First-principles data

baddeleyite (zirconium oxide), F<sub>O</sub>–F<sub>i</sub> pair, charge +1, spin 1/2, on the O site with 3 Zr at a mean 2.09 Å, about C1 symmetry, nucleus: Zr with 7 O at 2.06 to 2.32 Å and 1 F at 2.18 Å, 2.24 Å from the atom with the most spin
functional: DD-PBE0 on HSE06 geometries
remark: the isotropic part lacks core polarization
axial ⁹¹Zr hyperfine coupling b (A∥ = a + 2b): -1.31 MHz